Simulation summary

Q: What does HSE give for ScSb3Ga4O12 (P2)?
A: The mean distance from Sc to its 6 nearest neighbours is 2.188 Å and the mean distance from Sb to its 6 nearest neighbours is 2.319 Å.

Task: estimate the r²SCAN result for Y2ScIn3Se6 (C2/m).
Answer: mean distance from Sc to its 6 nearest neighbours 2.754 Å and mean distance from Y to its 6 nearest neighbours 2.867 Å